DFT results

- Zr₂Fe₃Ge (#194), neutral V_Zr, cell size N_atoms = 36: MS-B86bl DOS near EF (about ±0.4 eV) 0.608 states/eV per atom, near-EF spin polarization -16.69 %, total spin moment ms of the cell 27.5 Bohr magnetons, largest local spin magnetic moment μ_spin 2.034 Bohr magnetons
- YAlCO (#166), neutral V_Al, cell size N_atoms = 32: HSE06 hybrid DFT (remark: doubtful: the k-mesh, or the interpolation on it, may be too coarse) computed widest band gap in the vicinity of the Fermi level 0.615 eV, total spin moment ms of the cell 0.500 Bohr magnetons, largest local spin magnetic moment μ_spin 0.071 Bohr magnetons